Calculated properties

Calculations on CH3CHCHC* dissociation to CH2CHCHC* + H* at the (111) surface of nickel with r²SCAN+rVV10//rev-vdW-DF2 (remark: the same calculation in rev-vdW-DF2 missed its lab check) yield an activation energy (Ea) relative to the adsorbed reactant state of 0.35 eV.